First-principles data

crystal, symmetry, system, functional, remark, result
LaIrSi, "P213, No. 198", r²SCAN geometry, LAK + Boltzmann transport with a constant mean free path, the same calculation in r2SCAN missed its lab check, apparent carrier density from the size of the mean Hall coefficient at 295 K 0.712 ×10²² cm⁻³; Hall mobility at 295 K per nm of mean free path 2.58 cm²/(V s)
CrB-type TaB, -, "r2SCAN-relaxed structure, c < a < b", LAK + Boltzmann transport with a constant mean free path, the same calculation in r2SCAN missed its lab check, apparent carrier density from the size of the mean Hall coefficient at 295 K 0.966 ×10²² cm⁻³; Hall mobility at 295 K per nm of mean free path 4.39 cm²/(V s)
LiCa2Si3, Pnnm, "r2SCAN structure, axes c < a < b", LAK + Boltzmann transport with a constant mean free path, "the same calculation in r2SCAN missed its lab check; so anisotropic that a polycrystal's value can lie far from the mean; numerically unsure, as it hardly conducts in one direction", apparent carrier density from the size of the mean Hall coefficient at 295 K 0.493 ×10²² cm⁻³
YPtGe, Pnma, "r2SCAN structure, axes b < a < c", HSE06 + Boltzmann transport with a constant mean free path, the same calculation in r2SCAN missed its lab check; so anisotropic that a polycrystal's value can lie far from the mean, apparent carrier density from the size of the mean Hall coefficient at 295 K 2.56 ×10²² cm⁻³; Hall mobility at 295 K per nm of mean free path 1.38 cm²/(V s)
HgPt2Se3, "P-3m1, No. 164", r²SCAN geometry, r2SCAN + Boltzmann transport with a constant mean free path, "this method missed its lab check; the bands' parts of the mean Hall coefficient nearly cancel, so unequal scattering could change even its sign", apparent carrier density from the size of the mean Hall coefficient at 295 K 0.287 ×10²² cm⁻³; Hall mobility at 295 K per nm of mean free path 2.62 cm²/(V s)
ScPtGe, "Pnma, No. 62", "r²SCAN meta-GGA geometry, axes labelled c, a, b from longest to shortest", LAK + Boltzmann transport with a constant mean free path, the same calculation in r2SCAN missed its lab check; so anisotropic that a polycrystal's value can lie far from the mean, apparent carrier density from the size of the mean Hall coefficient at 295 K 2.44 ×10²² cm⁻³; Hall mobility at 295 K per nm of mean free path 1.43 cm²/(V s)
Lu8Te, "P-62m, No. 189", r²SCAN geometry, HSE06 + Boltzmann transport with a constant mean free path, the same calculation in r2SCAN missed its lab check; so anisotropic that a polycrystal's value can lie far from the mean, apparent carrier density from the size of the mean Hall coefficient at 295 K 3.30 ×10²² cm⁻³; Hall mobility at 295 K per nm of mean free path 0.844 cm²/(V s)
LuNi2B2C, "I4/mmm, No. 139", r²SCAN geometry, r2SCAN + Boltzmann transport with a constant mean free path, this method missed its lab check, apparent carrier density from the size of the mean Hall coefficient at 295 K 2.53 ×10²² cm⁻³; Hall mobility at 295 K per nm of mean free path 2.54 cm²/(V s)
silver subfluoride (Ag2F), P-3m1, r2SCAN structure, LAK + Boltzmann transport with a constant mean free path, the same calculation in r2SCAN missed its lab check; so anisotropic that a polycrystal's value can lie far from the mean, apparent carrier density from the size of the mean Hall coefficient at 295 K 3.21 ×10²² cm⁻³; Hall mobility at 295 K per nm of mean free path 0.821 cm²/(V s)
α-Tl, -, r²SCAN geometry, PBEsol + Boltzmann transport with a constant mean free path, the same calculation in r2SCAN missed its lab check, apparent carrier density from the size of the mean Hall coefficient at 295 K 4.92 ×10²² cm⁻³; Hall mobility at 295 K per nm of mean free path 1.13 cm²/(V s)
Ni2Ge, "P63/mmc, No. 194", r²SCAN geometry, PBEsol + Boltzmann transport with a constant mean free path, the same calculation in r2SCAN missed its lab check; the lattice has imaginary phonons at 295 K in one or more functionals, apparent carrier density from the size of the mean Hall coefficient at 295 K 10.2 ×10²² cm⁻³; Hall mobility at 295 K per nm of mean free path 0.735 cm²/(V s)
Zr5Sn3C, "P63/mcm, No. 193", r²SCAN geometry, PBEsol + Boltzmann transport with a constant mean free path, the same calculation in r2SCAN missed its lab check; so anisotropic that a polycrystal's value can lie far from the mean, apparent carrier density from the size of the mean Hall coefficient at 295 K 1.55 ×10²² cm⁻³; Hall mobility at 295 K per nm of mean free path 1.97 cm²/(V s)
β-IrSn4, -, r²SCAN geometry, PBEsol + Boltzmann transport with a constant mean free path, the same calculation in r2SCAN missed its lab check, apparent carrier density from the size of the mean Hall coefficient at 295 K 1.67 ×10²² cm⁻³; Hall mobility at 295 K per nm of mean free path 1.66 cm²/(V s)
KAu4Sn6, "Fddd, No. 70", "r2SCAN-relaxed structure, a < b < c", r2SCAN + Boltzmann transport with a constant mean free path, this method missed its lab check; so anisotropic that a polycrystal's value can lie far from the mean, apparent carrier density from the size of the mean Hall coefficient at 295 K 0.901 ×10²² cm⁻³; Hall mobility at 295 K per nm of mean free path 2.62 cm²/(V s)
NaGe6As6, "C2/m, No. 12", "r2SCAN-relaxed structure, b < c < a", PBEsol + Boltzmann transport with a constant mean free path, the same calculation in r2SCAN missed its lab check; so anisotropic that a polycrystal's value can lie far from the mean, apparent carrier density from the size of the mean Hall coefficient at 295 K 0.611 ×10²² cm⁻³; Hall mobility at 295 K per nm of mean free path 2.83 cm²/(V s)
Mg2Ga5, I4/mmm, r2SCAN structure, HSE06 + Boltzmann transport with a constant mean free path, the same calculation in r2SCAN missed its lab check, apparent carrier density from the size of the mean Hall coefficient at 295 K 2.16 ×10²² cm⁻³; Hall mobility at 295 K per nm of mean free path 1.46 cm²/(V s)